When mobile electrons in Li₈PbO₆ (R-3) is calculated with r2SCAN+SOC, the thermoelectric power at 600 K and a carrier density of 1e+18 cm⁻³ is -547 μV K⁻¹, the thermoelectric power at 600 K and a carrier density of 1e+19 cm⁻³ is -350 μV K⁻¹, the thermoelectric power at 600 K and a carrier density of 1e+20 cm⁻³ is -167 μV K⁻¹ and the thermoelectric power at 600 K and a carrier density of 1e+21 cm⁻³ is -49 μV K⁻¹.
When holes in the valence band of Ag₂ZnGeTe₄ (I-4) is calculated with HSE06+SOC, the thermoelectric power at 600 K and a carrier density of 1e+18 cm⁻³ is 507 μV K⁻¹, the thermoelectric power at 600 K and a carrier density of 1e+19 cm⁻³ is 317 μV K⁻¹, the thermoelectric power at 600 K and a carrier density of 1e+20 cm⁻³ is 157 μV K⁻¹ and the thermoelectric power at 600 K and a carrier density of 1e+21 cm⁻³ is 56 μV K⁻¹.